First-principles data

MS2 gives triclinic C₁₀H₁₂N₂O₈Se₂ [P1̄, triclinic] (remark: doubtful: it includes the strain energy of another functional's geometry) a ΔEf of -0.2 eV per atom.